Calculations on the (001) face of MnCoGe (Pnma) (10.5 Å thick film) with PBEsol yield a γ_surf of 2.38 J/m^2.